monoclinic Nb$_{2}$Zr$_{3}$N$_{5}$ (space group C2/m), (110) slab, 12.0 Å thick / r2SCAN+SOC / surface energy per unit area: 2.33 J m⁻²
monoclinic Mo$_{2}$S$_{2}$SeTe (space group C2/m), isolated sheet, 1 monolayer / HSE06+BSE / E$_{b}$ (lowest direct exciton): 0.498 eV / energy of the first bright exciton: 1.529 eV
triclinic In$_{6}$P$_{2}$As$_{3}$Sb (space group P1), selenium substitutional on phosphorus (SeP) (site 1 of 2), site fraction 1/4 / HSE06 (remark: doubtful: it includes the strain energy of another functional's geometry) / substitution energy: -0.08 eV
PdNbHf, (100) thin film, approximately 8 Å thick, indexed in the ordered unit cell, with Ag on the outermost Pd sites / GGA-PBEsol / E$_{vac}$ − E$_{F}$: 3.72 eV
Ca2TiIr3 (space group P63/mmc), Ta substituting for Ti, 1 in 6 / HSE06 / electronic density of states near the Fermi level (within about 0.4 eV): 0.495 states/eV per atom
Ti2Ni2InSb (space group I-42d) / r²SCAN / average volume per atom: 17.1 Å³/atom
monoclinic CuAu$_{2}$Pd$_{2}$ (space group C2/m), (110) slab, 10.6 Å thick / HSE06 / calculated band gap: 0.00 eV
alpha-MoB2 (space group P6/mmm), Se substituting for B, 6.25% Se / MS1 / electronic density of states near the Fermi level (within about 0.4 eV): 0.277 states/eV per atom
MgY2Ni (space group P4/mmm), neutral Mg-on-Ni antisite, 32-atom cell / r2SCAN+rVV10 / electronic density of states near the Fermi level (within about 0.4 eV): 0.698 states/eV per atom
rhombohedral Zn$_{6}$MgSe$_{7}$ (space group R3m), neutral selenium vacancy defect (VSe) (site 7 of 7), 42 atoms/cell / r²SCAN / average outward breathing displacement of the defect's nearest neighbours: -0.299 angstrom / largest host-atom relaxation distance: 0.632 angstrom
chalcopyrite CdSiAs$_{2}$ / SevenNet-l3i5 (machine-learned potential) / compression modulus: 57 GPa
BiTl$_{5}$Te$_{4}$, (110) thin film, thickness: approx. 9 Å, indexing: ordered cell / HSE12s / calculated band gap: 1.15 eV
orthorhombic Ga$_{11}$Co$_{8}$Ca$_{4}$Ge (space group Imm2) / GGA-PBEsol / electronic density of states near the Fermi level (within about 0.4 eV): 0.656 states/eV per atom
tetragonal TiSiO$_{4}$ (space group P$\bar{4}$2$_{1}$m), (001) slab, 17.1 Å thick / HSE06 / calculated smallest direct gap: 3.335 eV
In3Ga2PSb4 (space group R3m), (11-20) surface, 6.6 Å film / HSE06 (remark: doubtful: it includes the strain energy of another functional's geometry) / surface energy per unit area: 0.40 J m⁻²
tetragonal GaAlCuLiSe$_{4}$ (space group I$\bar{4}$) / r²SCAN / average volume per atom: 22.3 Å³/atom